Simulation summary

At the one-shot HSE06 on r2SCAN+rVV10 orbitals and geometries level, a freestanding (111)-oriented HfO₂ thin film 5 cation layers thick, cut from the ferroelectric orthorhombic Pca2_1 phase (polar axis: c, cell: 1x2 (90 Å²), positive face: F⁻ added, negative face: F replaces O, 3 of each per cell) (remark: not checked against measurements; the k-mesh can miss a band edge) shows a surface ionization energy at the positive end of the polarization of 7.81 eV, an IP on the negative side of the polarization of 7.09 eV, an electron affinity χ of the positively poled surface of 2.30 eV, a depth of the conduction band minimum below the vacuum level of the negative polar face of 1.58 eV and a computed E_gap (counting any surface states) of 5.5 eV.